* calcium lead bromide CaPb2Br6, selenium-for-bromine substitution (Se_Br) (next to 3 Pb) in a sheet, substitution level 1/18: LDA net magnetic moment of the simulation cell (spin only) 1 μ_B, maximum local spin moment 0.502 μ_B
* Hf3S7SeZr in P3m1, neutral missing sulfur atom (V_S) (site 3 of 7), 36 atoms per supercell: r²SCAN+D3(BJ) (remark: doubtful: the moment doesn't fit the electron count, so bands are partly filled on this k-mesh) net magnetic moment of the simulation cell (spin only) 1.809 μ_B, maximum local spin moment 0.304 μ_B
* C40 chromium disilicide, chlorine-for-silicon substitution (Cl_Si), substitution level 1/18: LDA net magnetic moment of the simulation cell (spin only) 0.941 μ_B, maximum local spin moment 0.518 μ_B
* magnesium aluminum selenide MgAl2Se4 in I-4, neutral native aluminum interstitial (Al_i), 35 atoms per supercell: PBEsol+D3(BJ) net magnetic moment of the simulation cell (spin only) 0.926 μ_B, maximum local spin moment 0.115 μ_B
* indium copper iron selenide InCuFe2Se4 in I-42m, mercury-for-indium substitution (Hg_In), substitution level 1/4: PBE0 (remark: doubtful) net magnetic moment of the simulation cell (spin only) 0.000 μ_B, maximum local spin moment 3.504 μ_B
* Cd7S2Te5 in R3m, Cu substituting for Cd (site 6 of 7), 1 in 21: HSE06 (remark: doubtful: a missing or small moment may come from starting with too little spin, or none) net magnetic moment of the simulation cell (spin only) 0.000 μ_B, maximum local spin moment 0.000 μ_B
* TiMnPd14 in P4/mmm, neutral C interstitial, 32-atom cell: r2SCAN (remark: doubtful) net magnetic moment of the simulation cell (spin only) 10.16 μ_B
* Sc3Al3N2O6 in C2/m, neutral N vacancy, 28-atom cell: MS2 net magnetic moment of the simulation cell (spin only) 1 μ_B, maximum local spin moment 0.266 μ_B
* sodium lithium tin bromide NaLiSn2Br6 in R3, aluminum-for-tin substitution (Al_Sn) (site 1 of 2), substitution level 1/6: r2SCAN net magnetic moment of the simulation cell (spin only) 1 μ_B, maximum local spin moment 0.359 μ_B
* K2Na3AuO4 in C2/m, Ca substituting for K, 1 in 6: SOGGA (remark: doubtful: the moment doesn't fit the electron count, so bands are partly filled on this k-mesh) net magnetic moment of the simulation cell (spin only) 0.521 μ_B, maximum local spin moment 0.094 μ_B
* Ga2Se2Te in I41md, Zr substituting for Ga, 1 in 12: r2SCAN net magnetic moment of the simulation cell (spin only) 1 μ_B, maximum local spin moment 0.544 μ_B
* Al2AsB4N5 in R3, germanium-for-aluminum substitution (Ge_Al) (site 2 of 2), substitution level 1/8: r2SCAN net magnetic moment of the simulation cell (spin only) 1 μ_B, maximum local spin moment 0.044 μ_B
* tetragonal ADA (AsH6NO4), sulfur-for-nitrogen substitution (S_N), substitution level 1/4: r2SCAN net magnetic moment of the simulation cell (spin only) 1 μ_B
* HfS3 (hafnium trisulfide) in P21/m, ruthenium-for-sulfur substitution (Ru_S) (site 2 of 3), 8.33% Ru substitution: PBEsol (remark: doubtful: the run may have ended in a false, metastable or unconverged electronic or spin state) net magnetic moment of the simulation cell (spin only) 0.000 μ_B, maximum local spin moment 0.000 μ_B
* Hf3S5Te3Zr in Pm, neutral missing tellurium atom (V_Te) (next to 1 Hf and 2 Zr), 24 atoms per supercell: LDA (remark: doubtful: the moment doesn't fit the electron count, so bands are partly filled on this k-mesh) net magnetic moment of the simulation cell (spin only) 0.780 μ_B, maximum local spin moment 0.113 μ_B
* calcium manganese fluoride CaMnF6 in P312, neutral missing fluorine atom (V_F), 24 atoms per supercell: r2SCAN net magnetic moment of the simulation cell (spin only) 10 μ_B, maximum local spin moment 3.329 μ_B
* wurtzite magnesium telluride, cobalt-for-magnesium substitution (Co_Mg), substitution level 1/24: r2SCAN net magnetic moment of the simulation cell (spin only) 3 μ_B, maximum local spin moment 2.458 μ_B
* AgO2Rb5Te in P4/mmm, neutral antisite tellurium on the silver sublattice (Te_Ag), 36 atoms per supercell: r2SCAN net magnetic moment of the simulation cell (spin only) 1 μ_B, maximum local spin moment 0.254 μ_B
* sinoite (disilicon dinitride oxide), tungsten-for-silicon substitution (W_Si), substitution level 1/24: LDA net magnetic moment of the simulation cell (spin only) 2 μ_B, maximum local spin moment 1.483 μ_B
* molybdenite (molybdenum(IV) sulfide) in P63/mmc, cerium-for-molybdenum substitution (Ce_Mo), substitution level 1/8: r²SCAN+D3(BJ) (remark: doubtful: the moment doesn't fit the electron count, so bands are partly filled on this k-mesh) net magnetic moment of the simulation cell (spin only) 0.812 μ_B, maximum local spin moment 0.116 μ_B
* rubidium chromium hydride Rb3CrH6 in Fm-3m, neutral missing rubidium atom (V_Rb) (12-fold site), 40 atoms per supercell: TASK net magnetic moment of the simulation cell (spin only) 11 μ_B, maximum local spin moment 2.798 μ_B
* Cd6SeTe5 in P3m1, neutral Cd vacancy (site 4 of 6), 36-atom cell: r2SCAN (remark: doubtful: the moment doesn't fit the electron count, so bands are partly filled on this k-mesh) net magnetic moment of the simulation cell (spin only) 1.292 μ_B, maximum local spin moment 0.168 μ_B
* magnesium cadmium zinc oxide Mg3Cd2Zn3O8 in Cm, neutral missing zinc atom (V_Zn) (site 3 of 3), 32 atoms per supercell: SCAN+rVV10 net magnetic moment of the simulation cell (spin only) 2 μ_B, maximum local spin moment 0.542 μ_B
* At (astatine), substitutional selenium (Se_At) in a sheet, substitution level 1/32: PBEsol net magnetic moment of the simulation cell (spin only) 1 μ_B, maximum local spin moment 0.250 μ_B
* Cs3FO4S in P-43m, neutral hydrogen interstitial defect (H_i), 36 atoms per supercell: optPBE-vdW net magnetic moment of the simulation cell (spin only) 1 μ_B
* rutile germanium oxide in P42/mnm, zinc-for-germanium substitution (Zn_Ge), substitution level 1/16: r²SCAN+rVV10 (remark: doubtful: the moment doesn't fit the electron count, so bands are partly filled on this k-mesh) net magnetic moment of the simulation cell (spin only) 1.139 μ_B, maximum local spin moment 0.202 μ_B
* rubidium lithium chromium bromide Rb2LiCrBr6 in P-3m1, sodium-for-rubidium substitution (Na_Rb), substitution level 1/6: HLE17 net magnetic moment of the simulation cell (spin only) 9 μ_B, maximum local spin moment 3.356 μ_B
* C2K2MgO6 in R-3m, aluminum-for-carbon substitution (Al_C), substitution level 1/8: TASK (remark: doubtful: the moment doesn't fit the electron count, so bands are partly filled on this k-mesh) net magnetic moment of the simulation cell (spin only) 0.798 μ_B, maximum local spin moment 0.148 μ_B
* MnPt5P in P4/mmm, Au substituting for Pt (11-fold site), 1 in 20: r2SCAN (remark: doubtful) net magnetic moment of the simulation cell (spin only) 19.11 μ_B
* titanium chromium nitride Ti3CrN4 in Pmmm, neutral missing nitrogen atom (V_N) (site 3 of 3), 32 atoms per supercell: HSE06 (remark: doubtful) net magnetic moment of the simulation cell (spin only) 8.642 μ_B
* alpha-Sr2VO4 in I4/mmm, Cr substituting for V, 1 in 5: HSE06 net magnetic moment of the simulation cell (spin only) 6 μ_B, maximum local spin moment 2.750 μ_B
* Li2MnI5 in Cm, neutral Li vacancy, 32-atom cell: PBEsol (remark: doubtful: the moment doesn't fit the electron count, so bands are partly filled on this k-mesh) net magnetic moment of the simulation cell (spin only) 15.25 μ_B, maximum local spin moment 3.734 μ_B